Calculated properties

La2MgMnO6 in C2/m, No. 12 by r²SCAN+U (remark: has imaginary modes; without LO-TO splitting) -> highest zone-center phonon 720 cm⁻¹
T′-Pr2CuO4 in I4/mmm, at 600 K by r2SCAN -> lattice thermal conductivity within one 100 nm grain (a) 3.7 W/(m K), lattice thermal conductivity within one 100 nm grain (b) 3.7 W/(m K), lattice thermal conductivity within one 100 nm grain (c) 1.8 W/(m K)